First-principles data

ZnGa (space group Cmcm); r2SCAN; net magnetic moment 0.00 μB per atom
Ni4GaGe (space group No. 63); r2SCAN; net magnetic moment 0.00 μB per atom
Cd4TeSe3 (space group No. 121); r2SCAN; net magnetic moment 0.00 μB per atom
In7Ga24AlO48 (space group Cm); B3LYP; net magnetic moment 0.00 μB per atom
delta-TiN; LDA; net magnetic moment 0.00 μB per atom
ZrO2 (space group No. 29); HSE06; net magnetic moment 0.00 μB per atom
L12 CuAu3; r2SCAN; net magnetic moment 0.00 μB per atom
HoClF2 (space group P42/mnm); r2SCAN+rVV10 (remark: 4f moments left out); net magnetic moment 0.00 μB per atom